Pd$_3$AgAu$_4$ (No. 12) by r²SCAN => ρ × λ (worst axis) 19.5 ×10⁻¹⁶ Ω m²
CaAg3Ga2 (P6/mmm) by r²SCAN => width of the hyperbolic region 0.00 eV, mean imaginary dielectric constant ε₂ due to interband transitions at wavelengths of 800 to 2500 nm 41
trigonal Mn$_3$B$_7$O$_{13}$F boracite by r2SCAN+U => electron mass m* in the basal (ab) plane 0.91 m₀, effective mass of electrons along the crystallographic c axis 0.93 m₀
Y$_4$Mg$_3$Au (No. 123) by r²SCAN => number of 4d electrons per yttrium atom in filled states 2.4, centroid of the occupied Y 4d PDOS (E$_F$ = 0) -1.33 eV, number of 5d electrons per gold atom in filled states 9.6, centroid of the occupied Au 5d PDOS (E$_F$ = 0) -5.03 eV
Y$_3$RuIn$_3$Ge$_2$ (No. 189) by r²SCAN => interband ε$_2$ at 3 eV 22, interband ε$_2$ at 5 eV 8.6
FeCoAs$_4$ (No. 10) by r²SCAN => mean Bader atomic volume of iron 10.6 Å3, mean Bader atomic volume of cobalt 11.1 Å3, mean Bader atomic volume of arsenic 17.5 Å3
LiNpTiS$_4$ (No. 74) by r²SCAN => V$_{zz}$(Li) 0.03 ×10²¹ V/m², V$_{zz}$(Ti) 1.91 ×10²¹ V/m², EFG asymmetry parameter η at the Ti site 0.39, Ti NQCC (absolute value) 11.4 MHz, highest ν$_{NQR}$(Ti) 2.40 MHz
In$_{10}$SnS$_{14}$ (No. 6) by r²SCAN => number of 5s electrons per indium atom in filled states 1.0, In 5s-band center vs. VBM (occupied states) -5.73 eV, number of 5p electrons per indium atom in filled states 1.5, number of 5s electrons per tin atom in filled states 1.8, Sn 5s-band center vs. VBM (occupied states) -5.32 eV, number of 5p electrons per tin atom in filled states 1.6
Cs$_3$SrNp$_2$O$_9$ (No. 156) by r2SCAN+U => average QTAIM charge of Cs 0.85 e, average QTAIM charge of Sr 1.66 e, average QTAIM charge of Np 2.85 e, average QTAIM charge of O -1.10 e
RbInP$_2$O$_7$ (No. 14) by r²SCAN => mean Bader atomic volume of rubidium 26.2 Å3, mean Bader atomic volume of indium 11.2 Å3, mean Bader atomic volume of phosphorus 2.8 Å3, mean Bader atomic volume of oxygen 16.4 Å3
C3Se2Cl4 (P21/m) by HSE06 => calculated E$_g$ 2.52 eV
BaPtP (No. 187) by r²SCAN => real part of the dielectric function at 633 nm -6.8, ε$_2$ at 633 nm 9.1
ordered BaIn$_{0.75}$Al$_{0.25}$ (No. 25) by r²SCAN => logarithmic volume derivative of the magnetic moment 0.87, bulk modulus B 21.3 GPa
Na$_4$Mn$_2$(P$_2$O$_7$)F$_6$ (No. 13) by r2SCAN+U => elastic constant C$_{46}$ 9.8 GPa
LaNi$_2$Ga$_2$ (No. 70) by r²SCAN => real part of the dielectric function at 633 nm -2.7, ε$_2$ at 633 nm 14
WC-type HfS by r²SCAN => Hf-5d N(E$_F$) per eV per Hf atom 0.11, S-3p N(E$_F$) per eV per S atom 0.002